Computed values

compound	system	method	remark	result
amorphous Ga-Zn oxide (Ga:Zn = 1:2)	O atom (bonded to 1 Ga and 3 Zn at 1.86 to 2.16 Å) (the higher in coupling of 2 such), defect-free, quenched sample 4	HSE06 on r2SCAN geometries	such values missed their lab check; a learned potential made the glass	nuclear quadrupole coupling constant C_Q of ¹⁷O 3.26 MHz
amorphous Ga-Zn oxide (Ga:Zn = 5:1)	O atom (bonded to 3 Ga; 3.75 Å from the defect) at interstitial H (charge -1; as H on metal; nearest metals Zn at 1.7 Å, Ga at 1.7 Å, Zn at 2.8 Å, Ga at 3.1 Å and Ga at 3.1 Å)	LAK on r2SCAN geometries	such values missed their lab check; a learned potential made the glass; usually not the lowest form at this charge; the sign means little, as η is near 1	nuclear quadrupole coupling constant C_Q of ¹⁷O 5.01 MHz
amorphous oxide of In and Ga in the atomic ratio 2:1	O atom (bonded to 2 In and 1 Ga; 3.34 Å from the defect) at an O vacancy (charge +2; the missing O was bonded to 2 In and 1 Ga; nearest metals In at 2.2 Å, In at 2.2 Å, Ga at 2.9 Å, In at 3.1 Å and Ga at 3.2 Å)	LAK on r2SCAN geometries	such values missed their lab check; a learned potential made the glass	nuclear quadrupole coupling constant C_Q of ¹⁷O 2.99 MHz
amorphous In-Ga-Zn oxide (In:Ga:Zn = 2:1:3)	O atom (neighbours Zn at 1.94 Å (which has 4 O), In at 2.04 Å (4 O), In at 2.10 Å (5 O); 3.88 Å from the defect) at interstitial H (charge -1; as H on metal; nearest metals Zn at 1.7 Å, In at 1.8 Å, Zn at 2.7 Å, Zn at 2.8 Å and Zn at 3.0 Å)	LAK on r2SCAN geometries	such values missed their lab check; a learned potential made the glass; usually not the lowest form at this charge; includes a lasting rearrangement of the glass; the sign means little, as η is near 1	nuclear quadrupole coupling constant C_Q of ¹⁷O -3.85 MHz; EFG asymmetry parameter η 0.93
amorphous oxide of In and Ga in the atomic ratio 1:5	O atom (bonded to 1 In and 2 Ga; 2.66 Å from the defect) at an O vacancy holding two H (charge 0; as two H on metals; the missing O was bonded to 1 In and 2 Ga; nearest metals Ga at 2.0 Å, In at 2.0 Å, Ga at 2.4 Å, Ga at 3.0 Å and Ga at 3.2 Å)	LAK on r2SCAN geometries	such values missed their lab check; a learned potential made the glass	nuclear quadrupole coupling constant C_Q of ¹⁷O 4.31 MHz
non-crystalline In–Ga–Zn oxide with [In]:[Ga]:[Zn] = 1:4:1	O atom (neighbours Ga at 1.95 Å (which has 4 O), Ga at 2.02 Å (5 O), Zn at 2.03 Å (4 O), Ga at 2.09 Å (5 O); 2.08 Å from the defect) at an O vacancy holding one H (charge -1; as H on metal; the missing O was bonded to 1 In, 1 Ga and 2 Zn; nearest metals Zn at 1.9 Å, Zn at 2.0 Å, Ga at 2.2 Å, In at 2.2 Å and Ga at 3.4 Å)	HSE06 on r2SCAN geometries	such values missed their lab check; a learned potential made the glass; metals trap two of the electrons, and in HSE06 such forms are almost never as stable as charge +1; includes a lasting rearrangement of the glass	nuclear quadrupole coupling constant C_Q of ¹⁷O 1.89 MHz; EFG asymmetry parameter η 0.32
amorphous In-Zn oxide (In:Zn = 1:1)	O atom (bonded to 2 In and 2 Zn; 3.35 Å from the defect) (the higher in coupling of 2 such) at an O vacancy (charge 0; the missing O was bonded to 1 In and 2 Zn; nearest metals Zn at 1.7 Å, In at 1.8 Å, Zn at 2.3 Å, Zn at 3.4 Å and Zn at 3.5 Å)	HSE06 on r2SCAN geometries	such values missed their lab check; a learned potential made the glass; the structure isn't a minimum in HSE06	nuclear quadrupole coupling constant C_Q of ¹⁷O 2.90 MHz
amorphous In-Ga-Zn oxide (In:Ga:Zn = 3:1:1)	O atom (bonded to 3 In; 2.74 Å from the defect) at an O vacancy holding one H (charge -1; as H on metal; the missing O was bonded to 2 In and 2 Zn; nearest metals Zn at 1.7 Å, In at 1.9 Å, Zn at 2.2 Å, In at 2.4 Å and Zn at 3.3 Å)	HSE06 on r2SCAN geometries	such values missed their lab check; a learned potential made the glass; it may ionize in a larger cell; metals trap two of the electrons, and in HSE06 such forms are almost never as stable as charge +1	nuclear quadrupole coupling constant C_Q of ¹⁷O 4.85 MHz
amorphous Ga2O3 (a-Ga2O3)	O atom (bonded to 3 Ga; 3.24 Å from the defect) at an O vacancy (charge 0; the missing O was bonded to 3 Ga; nearest metals Ga at 1.4 Å, Ga at 1.5 Å, Ga at 2.8 Å, Ga at 3.2 Å and Ga at 3.3 Å)	r2SCAN meta-GGA	such values missed their lab check; a learned potential made the glass	nuclear quadrupole coupling constant C_Q of ¹⁷O 6.67 MHz; EFG asymmetry parameter η 0.03
amorphous oxide of Ga and Zn in the atomic ratio 1:5	O atom (bonded to 2 Ga and 1 Zn; 3.42 Å from the defect) at interstitial H (charge -1; as a hydroxyl; nearest metals Zn at 2.3 Å, Zn at 2.4 Å, Zn at 2.5 Å, Ga at 2.5 Å and Zn at 2.7 Å)	HSE06 on r2SCAN geometries	such values missed their lab check; a learned potential made the glass; metals trap two of the electrons, and in HSE06 such forms are almost never as stable as charge +1; includes a lasting rearrangement of the glass	nuclear quadrupole coupling constant C_Q of ¹⁷O 5.96 MHz
amorphous oxide of In and Zn in the atomic ratio 1:2	O atom (bonded to 1 In and 3 Zn at 1.92 to 2.19 Å), defect-free, quenched sample 7	r2SCAN meta-GGA	such values missed their lab check; a learned potential made the glass	nuclear quadrupole coupling constant C_Q of ¹⁷O 1.95 MHz; EFG asymmetry parameter η 0.64
amorphous In-Ga-Zn oxide (In:Ga:Zn = 2:3:1)	O atom (bonded to 3 Ga and 1 Zn; to 1 In and 3 Ga without the defect; 2.65 Å from the defect) at interstitial H (charge -1; as H on metal; nearest metals Ga at 1.6 Å, In at 1.9 Å, Ga at 2.9 Å, In at 3.3 Å and Ga at 3.4 Å)	r2SCAN meta-GGA	such values missed their lab check; a learned potential made the glass; usually not the lowest form at this charge; includes a lasting rearrangement of the glass; the sign means little, as η is near 1	nuclear quadrupole coupling constant C_Q of ¹⁷O -2.68 MHz; EFG asymmetry parameter η 0.99
non-crystalline InGaZnO4 formed by cooling at 3 kelvin per picosecond	O atom (bonded to 2 In and 1 Ga; 2.79 Å from the defect) at an O vacancy (charge 0; the missing O was bonded to 2 In and 1 Ga; nearest metals In at 1.4 Å, In at 2.3 Å, Ga at 2.4 Å, In at 3.1 Å and Zn at 3.2 Å)	LAK on r2SCAN geometries	such values missed their lab check; a learned potential made the glass	nuclear quadrupole coupling constant C_Q of ¹⁷O 4.76 MHz
non-crystalline In–Ga–Zn oxide with [In]:[Ga]:[Zn] = 1:2:1	O atom (bonded to 2 In, 1 Ga and 1 Zn; 2.99 Å from the defect) at an O vacancy with two H 2.2 and 4.7 Å away (charge +2; as one H on metal and a hydroxyl; the missing O was bonded to 2 In, 1 Ga and 1 Zn; the metals nearest to the vacant site are Zn at 2.0 Å, Ga at 2.1 Å, In at 2.5 Å, In at 2.9 Å and Ga at 3.2 Å)	HSE06 on r2SCAN geometries	such values missed their lab check; a learned potential made the glass	nuclear quadrupole coupling constant C_Q of ¹⁷O 2.23 MHz
amorphous In-Ga oxide (In:Ga = 3:1)	O atom (bonded to 3 In; 3.82 Å from the defect) at interstitial H (charge -1; as H on metal; nearest metals Ga at 1.7 Å, In at 2.0 Å, Ga at 2.6 Å, In at 3.6 Å and Ga at 3.7 Å)	r2SCAN meta-GGA	such values missed their lab check; a learned potential made the glass; usually not the lowest form at this charge	nuclear quadrupole coupling constant C_Q of ¹⁷O 5.09 MHz; EFG asymmetry parameter η 0.38
amorphous oxide of In and Zn in the atomic ratio 2:1	O atom (bonded to 1 In and 2 Zn; 3.54 Å from the defect) at interstitial H (charge -1; as a hydroxyl; nearest metals In at 2.2 Å, In at 2.5 Å, Zn at 2.5 Å, In at 2.9 Å and Zn at 3.2 Å)	HSE06 on r2SCAN geometries	such values missed their lab check; a learned potential made the glass; it may ionize in a larger cell; metals trap two of the electrons, and in HSE06 such forms are almost never as stable as charge +1	nuclear quadrupole coupling constant C_Q of ¹⁷O 2.57 MHz